elementary step SiHF* + * → SiH* + F* on Mo(321)
functional: harmonic transition-state theory on rev-vdW-DF2
remark: this method missed its lab check on barriers
lg(k_fwd/s⁻¹) at 200 °C: 8.1
lg(k_fwd/s⁻¹) at 300 °C: 8.9
lg(k_fwd/s⁻¹) at 400 °C: 9.4
log10(k_rev/s⁻¹) at 300 °C, per site at unit coverages: 4.3

elementary step NH₂* + * → NH* + H* on Ru(101̄5)
functional: harmonic transition-state theory on RPBE//rev-vdW-DF2
lg(k_fwd/s⁻¹) at 200 °C: 1.1
lg(k_fwd/s⁻¹) at 300 °C: 3.2
lg(k_fwd/s⁻¹) at 400 °C: 4.7
log10(k_rev/s⁻¹) at 300 °C, per site at unit coverages: 3.1

reaction Rh(acac)(CO)2* → Rh(CH3C(O)CHC(CH2)O)(CO)2* + H* on Rh(111) precovered with 10.2 Si per nm², 1.57 nm² cell, acac: acetylacetonate
functional: harmonic transition-state theory on optB88-vdW//rev-vdW-DF2
remark: the same calculation in rev-vdW-DF2 missed its lab check on clean surfaces' barriers; may be too fast, as any rise to the separated fragments isn't counted
lg(k_fwd/s⁻¹) at 200 °C: 2.5
lg(k_fwd/s⁻¹) at 300 °C: 4.2
lg(k_fwd/s⁻¹) at 400 °C: 5.5
base-10 logarithm of the reactive sticking coefficient at 300 °C: 0.0

H₂O₂_ad → 2 OH_ad on Ni(111)
functional: harmonic transition-state theory on rev-vdW-DF2
remark: this method missed its lab check on barriers; the saddle is mainly another motion than the bond's breaking
lg(k_fwd/s⁻¹) at 200 °C: 12.5
lg(k_fwd/s⁻¹) at 300 °C: 12.6
lg(k_fwd/s⁻¹) at 400 °C: 12.7
log10(k_rev/s⁻¹) at 300 °C, per site at unit coverages: -17.6
base-10 logarithm of the reactive sticking coefficient at 300 °C: 0.0

the reaction C2H4* → CH2CH* + H* on Pt(111)
functional: harmonic transition-state theory on optB88-vdW//rev-vdW-DF2
remark: the same calculation in rev-vdW-DF2 missed its lab check on barriers
lg(k_fwd/s⁻¹) at 200 °C: 5.1
lg(k_fwd/s⁻¹) at 300 °C: 6.4
lg(k_fwd/s⁻¹) at 400 °C: 7.4
log10(k_rev/s⁻¹) at 300 °C, per site at unit coverages: 6.9
base-10 logarithm of the reactive sticking coefficient at 300 °C: 0.0

surface reaction CH₃NH(a) → CH₂NH(a) + H(a) on the Si termination of hexagonal MoSi₂(101̄1)
functional: harmonic transition-state theory on r2SCAN+rVV10//rev-vdW-DF2
remark: the same calculation in rev-vdW-DF2 missed its lab check on barriers
lg(k_fwd/s⁻¹) at 200 °C: -0.8
lg(k_fwd/s⁻¹) at 300 °C: 1.6
lg(k_fwd/s⁻¹) at 400 °C: 3.2
log10(k_rev/s⁻¹) at 300 °C, per site at unit coverages: 2.2

the reaction TiCl4* → TiCl3* + Cl* on Si-terminated C54-TiSi2(111) precovered with 17.6 Ti per nm², 1.36 nm² cell
functional: harmonic transition-state theory on optB88-vdW//rev-vdW-DF2
remark: the same calculation in rev-vdW-DF2 missed its lab check on clean surfaces' barriers; it may split as it lands; the program warned about an electronic state; may be too fast, as any rise to the separated fragments isn't counted
lg(k_fwd/s⁻¹) at 200 °C: 11.2
lg(k_fwd/s⁻¹) at 300 °C: 11.5
lg(k_fwd/s⁻¹) at 400 °C: 11.7

elementary step AlH₂(acac)* → AlH₂* + acac* over the Ir(111) slab, acac: acetylacetonate
functional: harmonic transition-state theory on rev-vdW-DF2
remark: this method missed its lab check on barriers; a bond is so stretched that an adsorbate may be little more than its pieces; the path may rise further; the barrier may be far too high, as the path may not begin at the reactant's lowest pose; only an estimate, as no saddle converged
lg(k_fwd/s⁻¹) at 200 °C: -25.7
lg(k_fwd/s⁻¹) at 300 °C: -19.3
lg(k_fwd/s⁻¹) at 400 °C: -14.7
log10(k_rev/s⁻¹) at 300 °C, per site at unit coverages: -5.6